At the PBEsol + a wind-force scattering model level, the vacancy-mediated jump of one Re solute atom into an adjacent vacant Rh site in Rh (Fm-3m) (migration path of 2.69 Å, initial-to-final site vector (0, 0.5, 0.5) in crystal coordinates) (remark: the same calculation in r2SCAN missed its lab check; not relaxed in its magnetic state; its sign is often wrong in transition metals) shows a K (= Z*w·ρ, j ∥ jump direction, negative along the electron flow) of 130 uOhm cm.
According to r2SCAN + a wind-force scattering model, the vacancy-mediated Si self-diffusion jump in IrSi (Pnma) (migration path of 3.27 Å, initial-to-final site vector (0, -1, 0) in crystal coordinates) (remark: this method missed its lab check; the crystal distorts easily, so it may depend on the cell; may depend on the cell's size; its sign is often wrong in transition metals; the jump passes through an intermediate minimum) has a K (= Z*w·ρ, j ∥ jump direction, negative along the electron flow) of 483 uOhm cm.
At the RPBE + a wind-force scattering model level, the vacancy-mediated jump of one Pd solute atom into an adjacent vacant Al site in Al (Fm-3m) (migration path of 2.83 Å, initial-to-final site vector (0, 0.5, 0.5) in crystal coordinates) (remark: the same calculation in r2SCAN missed its lab check) shows a K (= Z*w·ρ, j ∥ jump direction, negative along the electron flow) of -235 uOhm cm.
At the RPBE + a wind-force scattering model level, the jump of one host Li atom into a neighboring Li vacancy in Al3Li (Pm-3m) (4 Å jump with fractional vector 1, 0, 0) (remark: the same calculation in r2SCAN missed its lab check; the calculated sign isn't robust) shows a K (= Z*w·ρ, j ∥ jump direction, negative along the electron flow) of -14 uOhm cm.
At the PBEsol + a wind-force scattering model level, the vacancy-mediated jump of one Ga solute atom into an adjacent vacant Ag site in Ag (Fm-3m) (migration path of 2.9 Å, initial-to-final site vector (0, 0.5, 0.5) in crystal coordinates) (remark: the same calculation in r2SCAN missed its lab check) shows a K (= Z*w·ρ, j ∥ jump direction, negative along the electron flow) of -300 uOhm cm.
At the PBEsol + a wind-force scattering model level, the vacancy-mediated jump of one Pt solute atom into an adjacent vacant Ru site in Ru (P63/mmc) (migration path of 2.7 Å, initial-to-final site vector (1, 1, 0) in crystal coordinates) (remark: the same calculation in r2SCAN missed its lab check; its sign is often wrong in transition metals) shows a K (= Z*w·ρ, j ∥ jump direction, negative along the electron flow) of -25 uOhm cm.
According to RPBE + a wind-force scattering model, the vacancy-mediated Al self-diffusion jump in AlRe2 (I4/mmm) (migration path of 4.22 Å, initial-to-final site vector (-1, 1, 0) in crystal coordinates) (remark: the same calculation in r2SCAN missed its lab check; its sign is often wrong in transition metals) has a K (= Z*w·ρ, j ∥ jump direction, negative along the electron flow) of 63 uOhm cm.
According to LAK + a wind-force scattering model, the jump of one host Cu atom into a neighboring Cu vacancy in Cu3Al (Pmmn) (2.57 Å jump with fractional vector 0, -0.25, 0.5, from the 2b Cu site to the 4e Cu site, with the a axis shorter than b) (remark: the same calculation in r2SCAN missed its lab check) has a K (= Z*w·ρ, j ∥ jump direction, negative along the electron flow) of -124 uOhm cm.
At the r2SCAN + a wind-force scattering model level, the vacancy-mediated Ru self-diffusion jump in Ru2Si (Pnma) (Ru(4c) → equivalent Ru(4c), d = 2.69 Å, jump vector (-0.5, 0, -0.08) in units of a, b, c, nearest neighbor Si at 2.45 Å) (remark: this method missed its lab check; its sign is often wrong in transition metals) shows a K (= Z*w·ρ, j ∥ jump direction, negative along the electron flow) of 386 uOhm cm.
At the LAK + a wind-force scattering model level, the jump of one host Ni atom into a neighboring Ni vacancy in Ni5Al3 (Cmmm) (2.47 Å jump with fractional vector 0.25, 0.25, 0, from the 2a Ni site to the 4e Ni site, with the a axis shorter than b) (remark: the same calculation in r2SCAN missed its lab check; its sign is often wrong in transition metals) shows a K (= Z*w·ρ, j ∥ jump direction, negative along the electron flow) of -214 uOhm cm.
At the PBEsol + a wind-force scattering model level, the vacancy-mediated Si self-diffusion jump in RuSi (Pm-3m) (migration path of 2.91 Å, initial-to-final site vector (1, 0, 0) in crystal coordinates) (remark: the same calculation in r2SCAN missed its lab check; the calculated sign isn't robust; its sign is often wrong in transition metals) shows a K (= Z*w·ρ, j ∥ jump direction, negative along the electron flow) of -2 uOhm cm.
At the PBEsol + a wind-force scattering model level, the vacancy-mediated jump of one Ir solute atom into an adjacent vacant Cu site in Cu (Fm-3m) (migration path of 2.53 Å, initial-to-final site vector (0, 0.5, 0.5) in crystal coordinates) (remark: the same calculation in r2SCAN missed its lab check) shows a K (= Z*w·ρ, j ∥ jump direction, negative along the electron flow) of -490 uOhm cm.
At the PBEsol + a wind-force scattering model level, the vacancy-mediated Lu self-diffusion jump in LuAl3 (Pm-3m) (migration path of 4.16 Å, initial-to-final site vector (1, 0, 0) in crystal coordinates) (remark: the same calculation in r2SCAN missed its lab check; another atom leaves its site on the way; its sign is often wrong in transition metals) shows a K (= Z*w·ρ, j ∥ jump direction, negative along the electron flow) of -232 uOhm cm.
According to r2SCAN + a wind-force scattering model, the vacancy-mediated Ta self-diffusion jump in Ta2Si (I4/mcm) (migration path of 3.26 Å, initial-to-final site vector (0.5, 0.17, 0) in crystal coordinates) (remark: this method missed its lab check; its sign is often wrong in transition metals) has a K (= Z*w·ρ, j ∥ jump direction, negative along the electron flow) of -56 uOhm cm.
At the PBEsol + a wind-force scattering model level, the vacancy-mediated Zr self-diffusion jump in AlZr (Cmcm) (migration path of 3.37 Å, initial-to-final site vector (1, 0, 0) in crystal coordinates) (remark: the same calculation in r2SCAN missed its lab check; the calculated sign isn't robust; its sign is often wrong in transition metals) shows a K (= Z*w·ρ, j ∥ jump direction, negative along the electron flow) of 2 uOhm cm.
According to PBEsol + a wind-force scattering model, the vacancy-mediated jump of one Sn solute atom into an adjacent vacant Nb site in Nb (Im-3m) (migration path of 2.86 Å, initial-to-final site vector (0.5, 0.5, 0.5) in crystal coordinates) (remark: the same calculation in r2SCAN missed its lab check; its sign is often wrong in transition metals) has a K (= Z*w·ρ, j ∥ jump direction, negative along the electron flow) of 84 uOhm cm.